As measured, HgTe (F-43m) has a cohesive energy of 71.7 kcal/mol. As measured, HgTe (coloradoite, F-43m) has a density of 8.09 g/cm³ (calculated from X-ray cell). With r²SCAN+rVV10, we obtain for mercury(II) telluride (HgTe) [Pnma] a density ρ of 8.41 g/cm³, an energy relative to the most stable decomposition products of 71 meV/atom and a cohesive energy (E_coh) of 1.71 eV/atom.
With r²SCAN+U+rVV10, we obtain for CoSc2HfO6 [Ibca] a G of 72 GPa and a Young's modulus E of 192 GPa.
Calculations on LiAlC [R3̄m] with r²SCAN yield a G of 108 GPa and a Young's modulus E of 245 GPa.
Calculations on Cs4Na2La2H3F9 [Pm-3m] with r²SCAN yield a formation energy per atom of -2.73 eV/atom.